Li2ZrI6 in #148 was studied in r2SCAN+rVV10, where its V/N equals 34.0 Å3/atom.

Pb7PtI16 in P-1 (no spin) was studied in rev-vdW-DF2, where its V/N equals 41.8 Å3/atom.